Q: What does r2SCAN + a Boltzmann size-effect model give for L10 InMg (monocrystalline with (001) top facet, current flow along [100], zero surface specularity) (remark: not checked against measurements; its bulk resistivity comes from a calculation that missed its lab check)?
A: The resistivity at 295 K for a film thickness of 5 nm is 10.3 μΩ·cm, the resistivity at 295 K for a film thickness of 10 nm is 7.72 μΩ·cm and the resistivity at 295 K for a film thickness of 20 nm is 6.36 μΩ·cm.